Computed values

| Compound | Symmetry | System | Theory | Remark | Result |
|---|---|---|---|---|---|
| gas-phase reaction S(OtBu)2 → S(OtBu) + OtBu | - | - | a collision-limit estimate on PBE0-D3(BJ) | not checked against measurements | upper-bound log10 k(p→∞) at 200 °C, with k in s⁻¹ -7.7; upper-bound log10 k(p→∞) at 300 °C, with k in s⁻¹ -2.7; upper-bound log10 k(p→∞) at 400 °C, with k in s⁻¹ 0.7 |
| gas-phase DEA reaction CoCl(CO)3 + e⁻ → Co(CO)3 + Cl⁻ | - | - | B2GP-PLYP-D3(BJ)//ωB97X-D3(BJ) | not checked against measurements; a ground state's spin is unsure; spin-contaminated | minimum energy thermochemically required for the reaction at 0 K 0.23 eV |
| bare Mo(110) versus amorphous Si3N4 with 4.3 NH2 and 4.3 NH per nm² | - | initial uptake of MoO2Cl2 after the inhibitor hexafluoroacetylacetone (enol) (100 Pa; a full layer wherever it stays), precursor at 10 Pa | transition-state theory on rev-vdW-DF2//r2SCAN+rVV10 (no better than guessing on published processes) | this method missed its lab check on sticking probabilities; first steps on ideal surfaces, not a film's selectivity; one patch of a glass that a learned potential made; the slab has a lower form; this approach missed its lab check on selectivity; uptake on Mo(110) is rough; uptake on Si3N4 may be too high | log10 of the uptake selectivity for Mo(110) over Si3N4 (ratio of rates) at 250 °C -2.6; log10 of the uptake selectivity for Mo(110) over Si3N4 (ratio of rates) at 400 °C -1.9; log10 of the uptake selectivity for Mo(110) over Si3N4 (ratio of rates) at 550 °C -1.4 |
| tetragonal tin monophosphide | - | r2SCAN lattice parameters and atomic positions | r²SCAN | - | average carrier speed at the Fermi level 14.1 ×10⁵ m/s |
| (10-10) surface of AlN with one NH2 group bonded to each outermost aluminum and one hydrogen atom to each outermost nitrogen | - | band of the bend of NH bonded to three Al (the 2nd highest in wavenumber of 3 such; one mode per cell) at the reacting site after the step N-H* + HfCl4 → N-HfCl3* + HCl, lateral cell size 0.9 nm² | PBEsol | not checked against measurements; the product may have lower forms; rough, from few k-points | in-plane IR intensity per cell (x + y) 370 km/mol |
| B2 HfRu | Pm-3m, cubic | r2SCAN lattice parameters and atomic positions | LAK | - | specific Sharvin conductance, (001) plane 0.295 ×10¹⁵ S/m²; specific Sharvin conductance, (110) plane 0.293 ×10¹⁵ S/m²; specific Sharvin conductance, (111) plane 0.291 ×10¹⁵ S/m² |
| MoO2Br2* + Si* -> MoO2Br* + SiBr* on Mo (111) | - | - | rev-vdW-DF2 | this method missed its lab check; a reactant or product has no intact minimum | activation energy Ea (reference: reactants adsorbed separately) 0.92 eV |
| non-crystalline Si3N4 with 4.3 surface NH2 and 4.3 surface NH per square nanometer | - | reaction N-H* + Ru(EtCp)2 → N-Ru(EtCp)* + EtCpH (Ru(EtCp)2 = bis(ethylcyclopentadienyl)ruthenium) at a full inhibitor layer of methanesulfonic acid (bound by MeSO3H + NH2* → CH3SO3* + NH3; 3.4 per nm²), less one molecule per cell,, 1.16 nm² supercell, gas pressure 10 Pa | transition-state theory on r2SCAN+rVV10 | not checked against measurements; its edge-sharing tetrahedra may be unusually reactive; one patch of a glass that a learned potential made; the separated products may be too high; the slab has a lower form; with estimated vibrations | Arrhenius activation energy of the gaseous product's desorption step, 250 °C 1.09 eV; log10 A (s⁻¹) for desorption of the gaseous product at 250 °C 18.4; base-10 logarithm of the product desorption rate constant in s⁻¹ at 250 °C 7.9 |
| a regular Zn-O bond near the interface of amorphous HfO2 on amorphous InGa3Zn2O8 | - | 0.3 Å into the amorphous HfO2 from interface 1, total charge 0, reaction: Zn-O + H2O → Zn-OH + H-O | HSE06 | one path at one site in one model; an end point may not be fully relaxed; the path dips below its end; not checked against measurements | relative energy of the final state (zero: separated neutral site and H2O gas molecule) 0.51 eV |
| wurtzite-type GaN with calcium substituted on 8.33% and germanium on 8.33% of the cation sites | - | zero external stress, single Ga40Ca4Ge4N48 SQS cell, concerted ferroelectric switching via layered hexagonal geometry | r2SCAN+rVV10 | - | transition-state volume per cation 22.71 Å^3; c/a ratio at the transition state 1.370; calculated bandgap (at the transition state) 1.53 eV |
| (O2)_i in a-InZnO (In:Zn = 1:3) | - | adjacent to a void, where the charge 0 state is a triplet O2 molecule with one O bound to Zn (2.30 Å) and one bound to no metal | HSE06 | a learned potential made the glass; not checked against measurements, and a related check on crystals missed; one site in one model | (0/2-) thermodynamic transition level below the conduction band edge 0.45 eV; (0/1-) thermodynamic transition level below the conduction band edge 0.58 eV; (1-/2-) thermodynamic transition level below the conduction band edge 0.32 eV |
| C on S's site in free-standing monolayer GeS (puckered) | - | - | dielectric-dependent range-separated hybrid r2SCAN | - | equilibrium charge state at midgap 0.00 e; highest stable charge state 1 e; most negative thermodynamically stable charge -2 e |
| SiO2 on the basal planes of 4H-SiC | - | Si atom (bonded to 3 O at 1.62 to 1.64 Å and 1 C at 1.87 Å; 3.2 Å from the defect's centre; 1.2 Å into the amorphous SiO2 from the interface at the C face (000-1) of 4H-SiC) at interstitial H (charge 0; spin moment 1 μB; 0.3 Å into the amorphous SiO2 from the interface at the C face (000-1) of 4H-SiC) in a stack | PBEsol ΔSCF on HSE06 geometries | atoms' shifts narrowly missed their lab check; one small model of the interface; the mean of any spin-split line; the frozen core made Si's shifts 12% too large in test molecules | Si 2p chemical shift relative to the same atom in the absence of the defect 0.03 eV |
| the reaction SiI* + H* → HI* + Si* on Si-terminated TaSi2(10-12) | - | - | optB88-vdW//rev-vdW-DF2 | the same calculation in rev-vdW-DF2 missed its lab check; the saddle is mainly another motion than the bond's breaking | activation energy Ea (reference: reactants adsorbed separately) 1.78 eV |
| hydroxylated ZrO2(-111) in the monoclinic phase, with 4.5 bridging OH/nm² | - | reaction Hacac → acac* + H* (by O-H scission; Hacac = acetylacetone (enol)), lateral cell area: 1.33 nm² | optB88-vdW//r2SCAN+rVV10 | not checked against measurements | energy of the adsorbed products relative to the separated reactants -1.59 eV |
| α-alumina | R-3c, rhombohedral | carbon substitutional on oxygen, charge 0, spin 1, about C2 symmetry, nucleus: C with 4 Al at 1.94 to 2.09 Å, part of the defect and with the most spin | r2SCAN on HSE06 geometries | - | spin density integrated over the atom's Voronoi cell 1.428 electrons |
| zircon-type ZrSiO4 | - | copper at an interstitial site | r²SCAN | the spin is unsure; a lower state may be missing | number of singly occupied orbitals in the +3 charge state 2; number of singly occupied orbitals in the +2 charge state 1; number of singly occupied orbitals in the +1 charge state 0.0; number of singly occupied orbitals in the 0 charge state 1; number of singly occupied orbitals in the -1 charge state 0.0; on-site magnetic moment of Cu in the +3 charge state, integrated over the PAW sphere 0.89 Bohr magnetons |
| CH3C(CH)(CH3)NH2 adsorbed on the Ni (111) facet | - | - | optB88-vdW//rev-vdW-DF2 | the same calculation in rev-vdW-DF2 missed its lab check | energy of formation from CH4(g), NH3(g) and H2(g) 2.33 eV |
| gas-phase reaction W(NEt2)6 + NH3 → W(NH2)(NEt2)5 + HNEt2 | - | - | transition-state theory on PBE0-D3(BJ) | not checked against measurements; the barrier from the reactants' complex may be much higher | log10 of the rate per molecule in s⁻¹ at a co-reactant partial pressure of 100 Pa and 200 °C -30.3; log10 of the rate per molecule in s⁻¹ at a co-reactant partial pressure of 100 Pa and 300 °C -24.7; log10 of the rate per molecule in s⁻¹ at a co-reactant partial pressure of 100 Pa and 400 °C -20.7 |
| solid ScF3 | Pm-3m | etch reaction ScF3(s) + TMEDA(g) → ScF3(TMEDA)(g) (TMEDA = tetramethylethylenediamine) | rev-vdW-DF2//r2SCAN+rVV10 | only r2SCAN+rVV10 has a lab check's verdict | overall reaction energy per atom removed 1.11 eV |
| amorphous In-Ga oxide (In:Ga = 2:1) | - | metal with a share of the trapped electrons at interstitial H (charge -1; with two electrons trapped on metals) | r²SCAN | such values missed their lab check, which had only other elements; a learned potential made the glass; some sites may ionize in a larger cell; some sites aren't minima in HSE06; some sites include a lasting rearrangement of the glass; most sites are probably less stable than at charge +1 | average absolute ¹¹⁵In quadrupole coupling constant C_Q over 11 sites occupied by In 274 MHz; unsigned quadrupolar coupling C_Q of the ¹¹⁵In nucleus, lowest value among 11 sites where the species is In 101 MHz; largest ¹¹⁵In NMR quadrupolar coupling magnitude C_Q among 11 sites where the atom in question is indium 461 MHz; variability (1 SD) in the magnitude of the ¹¹⁵In QCC (C_Q) across 11 In-occupied sites 118 MHz |
| amorphous HfO2 with 6.7 OH per nm² | - | tetrakis(dimethylamido)hafnium adsorbed on a full inhibitor layer of methoxytrimethylsilane (bound by SiMe3(OMe) + H* → SiC3H9* + CH4O; 2.5 per nm²), 1.19 nm² cell | rev-vdW-DF2//r2SCAN+rVV10 | not checked against measurements; one patch of a glass that a learned potential made | energy of molecular adsorption, with negative values meaning bound -0.70 eV |
| reaction Ti(CH2)* → Ti* + CH2* on Si-terminated C49-TiSi2(021) (axes a < c < b) | - | - | r2SCAN+rVV10//rev-vdW-DF2 | the same calculation in rev-vdW-DF2 missed its lab check; the saddle has no imaginary mode on a rigid slab; an earlier saddle may be higher | transition-state energy relative to the adsorbed reactant 0.39 eV |
| gas-phase dissociation InHMe2 → InMe2 + H | - | - | ωB97M-V//ωB97X-D3(BJ) | not checked against measurements | energy required to break the bond at T = 0 K 3.05 eV |
| clean W(110) | - | reaction [C4H7O]* + Mo(NtBu)2(NMe2)2 → NMe2* + [C4H7O]Mo(NtBu)2(NMe2)* (Mo(NtBu)2(NMe2)2 = bis(tert-butylimido)bis(dimethylamido)molybdenum) at a full inhibitor layer of butanal (bound by butanal → C4H7O* + ½ H2; 4.0 per nm²), less one molecule per cell,, lateral cell area: 1.48 nm² | rev-vdW-DF2//r2SCAN+rVV10 | not checked against measurements; an unconfirmed saddle; its electronic state is in doubt | saddle-point energy relative to the isolated reactants 1.25 eV; activation barrier from the adsorbed state 2.12 eV |
| 4H-silicon carbide | P6_3mc, hexagonal | rhodium at an interstitial site, M_tot = 2 μ_B at q = +1, M_tot = 1 μ_B at q = 0, metastable state at q = +1 | HISS | such values missed their lab check | emission FWHM at 0 K for hole capture in charge state 0 0.31 eV |
| BuSH adsorbed on TiN(111), with a full layer of NH in the places of the next N | - | intact molecule, surface coverage 1.08 nm^-2 | rev-vdW-DF2 | not checked against measurements; an idealized termination | ΔE_ads (negative means binding) -0.53 eV |
| silanol-terminated α-quartz SiO2(0001) slab (geminal SiOH: 9.7 nm⁻²) | - | Zr atom (bonded to 4 Cl, and to 2 O of the surface) of intact adsorbed ZrCl4, θ = 0.70 nm⁻² | r2SCAN ΔSCF on r2SCAN+rVV10 geometries | its lab check passed, but had no case like this; its calibration, in a metal, may not carry over; less sure for a transition metal in a compound | Zr 3d5/2 BE (vs. E_vac of the adsorbate-free surface, one-point calibration to experiment) 188.08 eV |
| stepwise complex formation equilibrium [CrCl3(H2O)3] + Cl⁻ ⇌ [CrCl4(H2O)2]⁻ + H2O in aqueous medium | - | - | PBE0-D3(BJ)/SMD//B3LYP-D4 with 12 explicit outer waters | the same calculation in ωB97M-V/SMD missed its lab check; the method's mean absolute error on like measurements is 2.2 log units | log10 K_assoc at T = 25 °C -2.8 |
| P42/nmc-phase Hf0.5Zr0.5O2 with 6.25% Al and 6.25% Sc cation substitution, compensated by vacancies on 3.12% of the O sites | - | fully relaxed, single Hf14Zr14Al2Sc2O62 SQS | HSE06 | not checked against measurements; the tetragonal cell is distorted, and is tetragonal only on average | smallest pseudocubic lattice constant 5.062 angstrom; intermediate pseudo-cubic cell parameter 5.083 angstrom; largest pseudocubic lattice parameter 5.161 angstrom |
| Pt(111) (clean) vs. a-HfO2 (6.7 OH nm⁻²) | - | initial uptake of tetrakis(dimethylamido)hafnium after the inhibitor 3-hexyne (100 Pa; a layer with a one-molecule gap in each cell wherever it stays), precursor gas at 10 Pa | transition-state theory on r2SCAN+rVV10 (no better than guessing on published processes) | this method missed its lab check on sticking probabilities; first steps on ideal surfaces, not a film's selectivity; one patch of a glass that a learned potential made; this approach missed its lab check on selectivity; uptake on Pt(111) is rough | log10 of the uptake selectivity for Pt(111) over HfO2 (ratio of rates) at 150 °C -2.0; log10 of the uptake selectivity for Pt(111) over HfO2 (ratio of rates) at 250 °C -3.6; log10 of the uptake selectivity for Pt(111) over HfO2 (ratio of rates) at 350 °C -4.6 |
| gas-phase reaction BMeCl2 → BCl2 + Me | - | - | a collision-limit estimate on r2SCAN-D4//PBE0-D3(BJ) | not checked against measurements | upper-bound log10 k(p→∞) at 200 °C, with k in s⁻¹ -26.9; upper-bound log10 k(p→∞) at 300 °C, with k in s⁻¹ -19.0; upper-bound log10 k(p→∞) at 400 °C, with k in s⁻¹ -13.4 |